H-passivated Si(001)-(2×1), reaction AsH3(g) + H* → AsH2* + H2(g) (exchange with a surface group; the two bonds swap partners) at a surface Si atom, surface cell area 2.36 nm² by r2SCAN+rVV10 => ΔE_ZPE of the intrinsic activation barrier (adsorbed state → TS) -0.08 eV, zero-point vibrational contribution to the energy of the activated complex, relative to the separated reactants -0.05 eV, ΔZPE_ads before reaction 0.04 eV, ZPE correction to the reaction energy, separated reactants → separated products -0.09 eV
low-quartz SiO2 (0001) surface covered with geminal silanols at 9.7 OH groups per nm², etch step (*O)SiF3 + H2S(g) → *OH + SiF3(SH)(g) (H2S breaking the last Si-O back bond; once the site has reacted with 1 HF), 1.44 nm² supercell by r2SCAN+rVV10 => vibrational zero-point correction to ΔE‡ with respect to the pre-reaction adsorption complex -0.06 eV, zero-point energy difference, transition state minus isolated reactants 0.01 eV, ZPE correction to E_ads (before reaction) 0.06 eV, ZPE correction to the reaction energy (separated reactants → separated products) 0.09 eV
Si(001)-(2×1) with all other surface sites capped by H, reaction SiHCl3(g) → SiHCl2* + Cl* (dissociative adsorption) at the two atoms of one dimer (bare Ge and bare Ge), surface cell area 2.36 nm² by r2SCAN+rVV10 => ΔE_ZPE of the intrinsic activation barrier (adsorbed state → TS) -0.01 eV, zero-point vibrational contribution to the energy of the activated complex, relative to the separated reactants 0.00 eV, ΔZPE_ads before reaction 0.01 eV, zero-point energy correction to the reaction energy from the separated reactants to the product 0.02 eV